Calculated properties

Compound & Case & Theory & Remark & Work function difference (coated minus uncoated) [eV] \\
\hline
adsorbate-free RuAl(110) & ordered monolayer of the phosphonic acid C11H23O3P (R-PO(OH)2 → RPO3H* + ½ H2, R = undec-10-enyl), 3.19 molecules/nm², 2 per cell & r2SCAN+rVV10 on rev-vdW-DF2 geometries & this kind of calculation missed its lab check; r2SCAN+rVV10's magnetism here may be an artefact; such changes were mostly too negative & -1.25 \\